Computed values

[r²SCAN] tetragonal Nb14RuTa [P4/mmm]: calculated E_gap with SO coupling = 0.00 eV
[HSE06] orthorhombic HfPTe [Immm]: calculated E_gap with SO coupling = 0.00 eV
[r²SCAN] orthorhombic GaMg5Sn6 [Cmmm]: calculated E_gap with SO coupling = 0.00 eV
[r²SCAN] tetragonal Rh6TaV [P4/mmm]: calculated E_gap with SO coupling = 0.00 eV
[r²SCAN] rhombohedral Al3MnTa2 [R-3m]: calculated E_gap with SO coupling = 0.00 eV
[r²SCAN] monoclinic Co2PtRh2 [C2/m]: calculated E_gap with SO coupling = 0.00 eV
[r²SCAN] tetragonal InPd4Sn3Sr2 [P-4m2]: calculated E_gap with SO coupling = 0.00 eV
[HSE06] cubic CuS4Sb2 [Fd-3m]: calculated E_gap with SO coupling = 0.00 eV
[r²SCAN] tetragonal Ni5Pt4Ru [P4/mmm]: calculated E_gap with SO coupling = 0.00 eV
[r2SCAN+rVV10] K2Ce2PuS6 [C2/m]: calculated E_gap with SO coupling = 0.00 eV
[r²SCAN] tetragonal In2Pd8Te [P4/mmm]: calculated E_gap with SO coupling = 0.00 eV
[r²SCAN] cubic HfZn [Pm-3m]: calculated E_gap with SO coupling = 0.00 eV